Computed values

aminated m-HfO$_{2}$(001) (3.8 μ-NH$_{2}$ and 3.8 μ-OH per nm²), tetrakis(dimethylamido)hafnium adsorbed, 1.06 nm² supercell | transition-state theory on ωB97M-V//r2SCAN+rVV10 (remark: not checked against measurements; crowded by its periodic images; the slab has a lower form) | Arrhenius activation energy of molecular desorption (250 °C): 1.72 eV | log10 of the rate constant of molecular desorption in s⁻¹ (150 °C): 3.4 | log10 of the rate constant of molecular desorption in s⁻¹ (250 °C): 7.3 | log10 of the rate constant of molecular desorption in s⁻¹ (350 °C): 10.0 | log10 of the rate constant of molecular desorption in s⁻¹ (450 °C): 11.9
Cu(111) (clean surface), H2O adsorbed on a full inhibitor layer of butyl(dimethylamino)dimethylsilane (bound by SiMe2(nBu)(NMe2) → SiC8H20N* + ½ H2; 1.3 per nm²), 1.48 nm² supercell | transition-state theory on optB88-vdW//r2SCAN+rVV10 (remark: r2SCAN+rVV10 missed its lab check on layers' densities and losses) | Arrhenius activation energy of molecular desorption (250 °C): 0.32 eV | log10 of the rate constant of molecular desorption in s⁻¹ (150 °C): 9.9 | log10 of the rate constant of molecular desorption in s⁻¹ (250 °C): 10.6 | log10 of the rate constant of molecular desorption in s⁻¹ (350 °C): 11.1 | log10 of the rate constant of molecular desorption in s⁻¹ (450 °C): 11.4
bare TiN(100), dicarbonyl(cyclopentadienyl)(ethyl)ruthenium adsorbed, 1.16 nm² cell | transition-state theory on r2SCAN+rVV10 (remark: not checked against measurements) | Arrhenius activation energy of molecular desorption (250 °C): 1.73 eV | log10 of the prefactor of molecular desorption in s⁻¹ (250 °C): 19.5 | log10 of the rate constant of molecular desorption in s⁻¹ (150 °C): -1.1 | log10 of the rate constant of molecular desorption in s⁻¹ (250 °C): 2.9 | log10 of the rate constant of molecular desorption in s⁻¹ (350 °C): 5.5 | log10 of the rate constant of molecular desorption in s⁻¹ (450 °C): 7.4
W(110) (clean surface), H2O adsorbed on a full inhibitor layer of CF3COOH (bound by CF3COOH → C2OF3* + O* + ½ H2; 3.4 per nm²), 1.48 nm² supercell | transition-state theory on r2SCAN+rVV10 (remark: this method missed its lab check on layers' densities and losses) | Arrhenius activation energy of molecular desorption (250 °C): 0.80 eV | log10 of the prefactor of molecular desorption in s⁻¹ (250 °C): 16.1 | log10 of the rate constant of molecular desorption in s⁻¹ (150 °C): 6.6 | log10 of the rate constant of molecular desorption in s⁻¹ (250 °C): 8.4 | log10 of the rate constant of molecular desorption in s⁻¹ (350 °C): 9.6 | log10 of the rate constant of molecular desorption in s⁻¹ (450 °C): 10.5
amorphous SiO2 with 4.1 OH per nm², bis(N,N'-diisopropylacetamidinato)manganese adsorbed on a full inhibitor layer of (dimethylamino)trimethylsilane (bound by SiMe3(NMe2) + H* → SiC3H9* + C2H7N; 2.8 per nm²), less one molecule per cell,, 1.45 nm² cell | transition-state theory on r2SCAN+rVV10 (remark: not checked against measurements; crowded by its periodic images; one patch of a glass that a learned potential made; the slab has a lower form; with estimated vibrations) | Arrhenius activation energy of molecular desorption (250 °C): 0.78 eV | log10 of the prefactor of molecular desorption in s⁻¹ (250 °C): 20.0 | log10 of the rate constant of molecular desorption in s⁻¹ (150 °C): 10.6 | log10 of the rate constant of molecular desorption in s⁻¹ (250 °C): 12.4
Ru(0001) (clean surface), tetrakis(dimethylamido)hafnium adsorbed on a full inhibitor layer of benzenethiol (bound by PhSH → C6H5S* + ½ H2; 1.9 per nm²), less one molecule per cell,, 1.57 nm² supercell | transition-state theory on rev-vdW-DF2//r2SCAN+rVV10 (remark: not checked against measurements; the inhibitors move aside, over an unknown barrier; with estimated vibrations) | Arrhenius activation energy of molecular desorption (250 °C): 2.23 eV | log10 of the rate constant of molecular desorption in s⁻¹ (150 °C): -3.0 | log10 of the rate constant of molecular desorption in s⁻¹ (250 °C): 2.1 | log10 of the rate constant of molecular desorption in s⁻¹ (350 °C): 5.5
Mo(110) (clean surface), MoF6 adsorbed on a full inhibitor layer of acetic acid (bound by AcOH → C2H3O* + O* + ½ H2; 3.9 per nm²), 1.54 nm² supercell | transition-state theory on r2SCAN+rVV10 (remark: not checked against measurements; the adsorbed precursor is ionized, so this holds only at about one per cell; with estimated vibrations) | Arrhenius activation energy of molecular desorption (400 °C): 1.14 eV | log10 of the prefactor of molecular desorption in s⁻¹ (400 °C): 15.3 | log10 of the rate constant of molecular desorption in s⁻¹ (250 °C): 4.3 | log10 of the rate constant of molecular desorption in s⁻¹ (400 °C): 6.8 | log10 of the rate constant of molecular desorption in s⁻¹ (550 °C): 8.4